Sc3AlO6 (R3) | SevenNet-l3i5 (machine-learned potential) | G_VRH 83.79 GPa | E_Hill 217.2 GPa | second-order elastic constant C11 319.1 GPa | second-order elastic constant C12 151.8 GPa | second-order elastic constant C13 108.0 GPa | second-order elastic constant C33 250.0 GPa